First-principles data

*AlH(CH3)Cl → *Al(CH3)Cl + *H on Al3Ti(110) (Al-terminated) by RPBE//rev-vdW-DF2 -> barrier height from the adsorbed reactant to the transition state 0.36 eV, saddle-point energy with respect to the gaseous reactant -0.77 eV
gaseous AlH2(SiH3), name: dihydrido(silyl)aluminium by ωB97X-D3(BJ) -> Hirshfeld atomic charge of Al 0.43 e, q_Hirshfeld of each terminal H on the central Al -0.16 e, silyl Hirshfeld charge -0.11 e
glassy Zr2Al2O7, reaction Al-O + NH3 → Al-NH2 + H-O of one molecule with one Al-O bond, at one 1.83 Å bond picked for a low transition state, with the attacked Al bonded to 5 O, and the leaving O to 2 Al and 1 Zr at angles of 111° and 127° to the bond by PBE0-D3(BJ) on r2SCAN+rVV10 geometries (remark: barely checked against measurements; a learned potential made the glass; other bonds change too; probably about 0.2 eV too low, to judge by coupled cluster on molecules; the search is unsure in glasses with a metal; the attacked bond doesn't fully break) -> E_TS (vs. free gas + empty glass) 0.86 eV, barrier height from the molecule's lowest-energy configuration adjacent to the bond 1.29 eV
amorphous multicomponent oxide with In, Ga and Zn cations in a mole ratio of 2:3:1, O atom (bonded to 3 Ga; 2.95 Å from the defect) at interstitial H (charge -1; as H on metal; nearest metals In at 1.8 Å, In at 2.1 Å, Ga at 2.9 Å, In at 3.0 Å and Ga at 3.4 Å) by HSE06 on r2SCAN geometries (remark: such values missed their lab check; a learned potential made the glass; usually not the lowest form at this charge) -> nuclear quadrupole coupling constant C_Q of ¹⁷O 5.76 MHz
gas-phase dissociative ionization e⁻ + Mo(NtBu)Cl2 → Mo(NtBu)Cl + Cl⁺ + 2 e⁻ by B2GP-PLYP-D3(BJ)//ωB97X-D3(BJ) (remark: not checked against measurements) -> thermochemical threshold E_th(0 K) 17.19 eV
t-Hf0.5Zr0.5O2 (110) slab in vacuum (P42/nmc, 6 cation layers), indexed on a 3.6 × 3.6 × 5.2 Å cell, Hf and Zr in alternate planes, 1×2 cell, bare, held to its symmetry by HSE06 on r2SCAN+rVV10 geometries (remark: not checked against measurements; keeps its phase only while its symmetry is held; the k-mesh can miss a band edge) -> electron affinity (EA) based on the bulk conduction band edge, averaged over the top and bottom surfaces 3.29 eV
gaseous FeCpH(CO)2, name: dicarbonyl(cyclopentadienyl)hydridoiron by binary-encounter-Bethe (BEB) theory on Hartree-Fock orbitals with an ωB97M-V threshold (remark: not checked against measurements; Hartree-Fock's electronic state may differ from DFT's) -> total electron-impact ionization cross section at 50 eV 17.3 Å², total electron-impact ionization cross section at 70 eV 18.9 Å², total electron-impact ionization cross section at 100 eV 19.0 Å², total electron-impact ionization cross section at 200 eV 15.9 Å², total electron-impact ionization cross section at 500 eV 9.86 Å², total electron-impact ionization cross section at 1000 eV 6.12 Å²
(001) slab in vacuum with 6 cation layers cleaved from bulk θ-Al2O3 (space group C2/m), indexed on a 11.8 × 2.9 × 5.6 Å cell, 2×1 cell, with 1 × (3 O replaced by 2 N) on each face per 34 Å² cell by r2SCAN+rVV10 (remark: not checked against measurements) -> out-of-plane distance between metal-ion layers 1 and 2, numbered from each free surface and averaged over the two 2.436 angstrom, out-of-plane distance between metal-ion layers 2 and 3, numbered from each free surface and averaged over the two 2.835 angstrom, out-of-plane distance between metal-ion layers 3 and 4, numbered from each free surface and averaged over the two 2.605 angstrom